DFT results

monoclinic Zn$_3$Bi$_2$S$_2$Cl$_8$ (space group C2/m) by PBE0@PBE → calculated smallest direct gap 4.480 eV
orthorhombic CaZn$_2$O$_3$ (space group Immm), at 20 gigapascals by HSE06 hybrid DFT → calculated smallest direct gap 4.133 eV